[hybrid DFT (HSE06)] beta-gallium oxide [C2/m], point defect Cd_Ga, at the 4i position with 6 O nearest neighbours at 2.00 Å on average (remark: this charge state isn't settled): distance from the Cd atom to its nearest neighbour, O (charge +1) = 2.06 Å, displacement of the Cd atom from the lattice site (charge +1) = 0.02 Å, distance from the Cd atom to its nearest neighbour, O (charge 0) = 2.12 Å, displacement of the Cd atom from the lattice site (charge 0) = 0.03 Å, distance from the Cd atom to its nearest neighbour, O (charge -1) = 2.12 Å, displacement of the Cd atom from the lattice site (charge -1) = 0.11 Å
[DD-RSH-CAM] rutile tin dioxide [P42/mnm], point defect Cd_Sn: distance from the Cd atom to its nearest neighbour, O (charge 0) = 2.14 Å, displacement of the Cd atom from the lattice site (charge 0) = 0.00 Å, distance from the Cd atom to its nearest neighbour, O (charge -1) = 2.16 Å, displacement of the Cd atom from the lattice site (charge -1) = 0.00 Å, distance from the Cd atom to its nearest neighbour, O (charge -2) = 2.21 Å, displacement of the Cd atom from the lattice site (charge -2) = 0.00 Å
[hybrid DFT (HSE06)] MgO [Fm-3m], Cd on Mg's site (remark: this charge state isn't settled): distance from the Cd atom to its nearest neighbour, O (charge +2) = 2.13 Å, displacement of the Cd atom from the lattice site (charge +2) = 0.00 Å, distance from the Cd atom to its nearest neighbour, O (charge 0) = 2.22 Å, displacement of the Cd atom from the lattice site (charge 0) = 0.00 Å